First-principles data

At the r²SCAN+rVV10 level, sulvanite Cu3NbTe4 [P-43m, #215] shows a ΔH_f of -0.3 eV atom⁻¹.

According to r2SCAN, SrCu3Si2 (strontium copper silicide) [P6/mmm, #191] has a bulk modulus B of 94 GPa.

According to r2SCAN, LaNiO3 (lanthanum nickel oxide) [Pnma, #62] has a ΔH_f of -2.5 eV atom⁻¹.

According to r²SCAN+U, HfV2O6 (hafnium vanadium oxide) [Pbcn, #60] has a net magnetization of 0.2 Bohr magnetons per atom.

At the r²SCAN+rVV10 level, the (001) surface of Ca2Ga2GeO7 [P21] shows an E_surf of 1.4 J/m2.

At the the study of a defect (r²SCAN, against HSE06's band edges) level, a palladium-on-aluminum substitution in ordered Ga0.875Al0.125P [F-43m, #216] shows a defect formation energy (DFE) with E_F at the center of the band gap, under defect-favoring growth conditions of 1.98 eV and a defect formation energy E_f (most stable site, E_F at mid-gap, growth conditions favoring the defect) of 1.98 eV.

According to HSE06, Ba3Si2As4 [C2/c, #15] has a calculated smallest direct gap of 1.40 eV.

According to r²SCAN+U, perovskite LuGaO3 has a ΔH_f of -3.1 eV atom⁻¹.